Calculated properties

With DFT-r2SCAN, we obtain for HfSn2 [Cmcm] a lowest zone-center optical phonon frequency (negative if imaginary) of 57.75 cm-1. Calculations on Cd2BeSSe2 [P3m1] with DFT-PBEsol yield a lowest zone-center optical phonon frequency (negative if imaginary) of 31.03 cm-1. Calculations on WVGeSi3 [Amm2] with PET-MAD-S 1.6 (machine-learned potential) yield a lowest zone-center optical phonon frequency (negative if imaginary) of 160.8 cm-1. Calculations on PdAg3Zn4 [P4/mmm] with DFT-r2SCAN yield a lowest zone-center optical phonon frequency (negative if imaginary) of 61.88 cm-1. With DFT-r2SCAN, we obtain for HfFeGa5 [P4/mmm] (-1.2% uniaxial strain along [100]) a lowest zone-center optical phonon frequency (negative if imaginary) of 99.27 cm-1. With DFT-r2SCAN, we obtain for MgP2O6 (magnesium metaphosphate) [P-31m] a lowest zone-center optical phonon frequency (negative if imaginary) of 288.4 cm-1. Calculations on cubic BaF2 [Fm-3m] with DFT-r2SCAN yield a lowest zone-center optical phonon frequency (negative if imaginary) of 187.2 cm-1, a directionally averaged lattice thermal conductivity κL at 300 K of 8.348 W/m-K and a direction-averaged lattice contribution to the thermal conductivity at 300 K with every element isotopically pure of 8.372 W/m-K. Experiment gives it a thermal conductivity of 0.109 W/(cm K), or 10.9 W/(m K) (single crystal, 305 K). With PET-OMAD-S (machine-learned potential), we obtain for CaZr2Ir2 [I4/mmm] (+3% biaxial strain in the (001) plane) a lowest zone-center optical phonon frequency (negative if imaginary) of 100.0 cm-1.